formula; symmetry; system; theory; remark; result
SnGe4SeTe4; R3m; (11-20) surface, 8.4 Å film; DFT-PBEsol; -; E_vac − E_VBM 4.6 eV
Ni₂In₃; P3̄m1; neutral B interstitial, 30-atom supercell; DFT-PBE; -; density of states within about 0.4 eV of the Fermi energy 0.326 states/eV per atom
Fe₄AlGaO₈; F4̄3m; -; PBE+U; -; mean atomic volume 11 Å³ per atom
GeSi2N4; P21/m; (010) surface, 7.4 Å film; PET-MAD-S 1.6+D3(BJ) (machine-learned potential); -; specific surface energy 3.0 J m-2
GeSb2Te4; R3m; sheet, 2 layers; rev-vdW-DF2; -; "average nearest-neighbor distance 2.985 angstrom; vertical distance between the top and bottom atoms 24.98 angstrom; mean interlayer distance 13.90 angstrom"
AgAlSeTe; Cc; (010) surface, 8.8 Å film; DFT-PBE; -; specific surface energy 0.3 J m-2
4Ha-niobium diselenide; -; two-dimensional structure, 5-layer; PBE+D3(BJ); -; density of states within about 0.2 eV of the Fermi energy 0.869 states/eV per atom
PbGeSi₆C₆Sn₂; Pm; -; DFT (r2SCAN); doubtful: the cell and its end members may not have kept one structure; energy relative to the composition-weighted average of GeSi₃C₃Sn and PbSi₃C₃Sn in their Pm forms 11.61 meV atom⁻¹
Sr₂N (strontium subnitride); R3̄m; -; MACE-MPA-0 (machine-learned potential); -; mean atomic volume 30 Å³ per atom
Li2Ca; Fd-3m; neutral Ca vacancy, 24-atom cell, Li-rich; DFT (LDA); doubtful: it includes the strain energy of another functional's geometry; E_f 1.0 eV
InAl₂N₃; P3m1; (112̄0) facet, 8.1 Å thin film; DFT-PBE; -; specific surface energy 1.5 J m-2
anhydrite (calcium sulphate); -; (100) facet, 10.5 Å thin film; DFT (LDA); doubtful: it includes the strain energy of another functional's geometry; specific surface energy 0.4 J m-2
HgZn3S4; P-4m2; P substituting for S (next to 4 Zn), under +1.2% of biaxial strain in the (001) plane (on the ordered crystal's own axes), 1 in 16; DFT-PBEsol; -; "cell parameter a 3.903 angstrom; unit-cell parameter c 10.95 angstrom; average distance from the impurity site to the 4 nearest atoms 2.311 angstrom; atomic volume change ΔΩ/Ω_0 0.396 %"
Pb₃Cd₃Se₂STe₃; Cm; -; SevenNet-0 (machine-learned potential); -; formation energy -0.4 eV atom⁻¹
Mg₂Zn₄S₃Te₃; Cm; (010) facet, 6.2 Å thin film; DFT (r2SCAN); -; E_vac − E_CBM 3.2 eV
ZrTiSi2; Pmn21; neutral Zr interstitial, 32-atom cell; DFT-PBEsol; -; max. displacement of host atoms 3.347 angstrom